DFT results

When a Mn substitutional on Co in NbCo2 in I4_1/amd, #141 (-1% equibiaxial strain parallel to (001), Mn doping level 6.25%) is calculated with GGA-PBE, the unit-cell edge length a is 4.703 Å, the length of lattice vector c is 6.813 Å, the average bond length at the dopant site (6 nearest neighbors) is 2.356 Å and the ΔV/V (per-atom volumes) is 0.368 %.

Experimentally, MoTe2 (1T', P21/m) has an optical gap of 0.06 eV (monolayer, mechanically exfoliated, approximate, FTIR absorption). When a sheet of MoTe2 in P21/m (2 layers) is calculated with PBE+rVV10L, the theoretical Eg is 0.00 eV.

We ran GGA-PBEsol on the (010) surface of SnSiO4 in Cmmm (6.4 Å film) and found that its IP is 7.57 eV.

When a sheet of In2AlGaSe2Te2 in Pm (1 layer) is calculated with HSE06@PBE, the theoretical Eg is 1.85 eV.

We ran GGA-PBEsol on the (100) surface plane of BaSrHfZrO6 in I-4, #82 (thickness t = 5.9 Å) (remark: doubtful: it includes the strain energy of another functional's geometry) and found that its surface energy γ is 1.07 J m⁻².

We ran HSE06 on the (11-20) surface of Ga2AlBAs4 in P3m1 (9.6 Å film) and found that its theoretical Eg (direct) is 1.663 eV.

We ran GGA-PBEsol on the (100) surface of AgCuSn in I4/mmm (8.2 Å film) and found that its electronic density of states near the Fermi level (within about 0.2 eV) is 0.385 states/eV per atom.

We ran HSE06 on the (11-20) surface plane of hexagonal-diamond germanium (6.0 Å layer with hydrogen surface passivation) and found that its theoretical Eg (direct) is 3.039 eV.

We ran MACE-MPA-0 (machine-learned potential) on Sn2GeSiO8 in I-4, #82 and found that its volume is 10.4 Å³/atom.

We ran GGA-PBE on a Bi substitutional on Ge in phenacite-type germanium nitride (1 out of 12) and found that its unit-cell edge length a is 8.262 Å, its length of lattice vector c is 3.168 Å, its average bond length at the dopant site (4 nearest neighbors) is 2.159 Å and its ΔV/V (per-atom volumes) is 4.235 %.

We ran SCAN on the (100) surface plane of ordered Ge0.25Si0.75 in Pmn2_1, #31 (7.8 Å layer with hydrogen surface passivation) and found that its IP is 5.03 eV.

When the (111) surface plane of cubic strontium fluoride (thickness t = 13.2 Å) is calculated with r²SCAN, the theoretical Eg (direct) is 7.307 eV.

We ran r2SCAN+D3(BJ) on a 2D slab of 3R-molybdenum disulfide in R3m, #160 (3L) and found that its CBM effective mass is 0.44 m₀.

Experimentally, ZnTe (F-43m) has a shear modulus of 23 GPa (polycrystal, 298 K), a Young's modulus of 61.1 GPa, a C11 of 71.3 GPa (300 K), a C12 of 40.7 GPa (cubic), a C44 of 31.15 GPa (cubic, single crystal, 298 K) and a Poisson's ratio of 0.31. When ZnTe in F-43m is calculated with GGA-PBEsol, the isotropic shear modulus μ (Hill approximation) is 24.16 GPa, the Young's modulus (Voigt–Reuss–Hill average) is 62.68 GPa, the c11 is 72.45 GPa, the c12 is 40.99 GPa, the c44 is 32.22 GPa and the Poisson's ratio from the Hill-averaged bulk and shear moduli is 0.297.

We ran GGA-PBE on the (010) surface plane of cerussite (lead carbonate) (thickness t = 10.3 Å) and found that its EA is 3.24 eV.

When the (100) surface plane of Ba2CdAs2 in Cmc2_1, #36 (thickness t = 9.1 Å) is calculated with HSE06@PBE, the EA is 2.69 eV.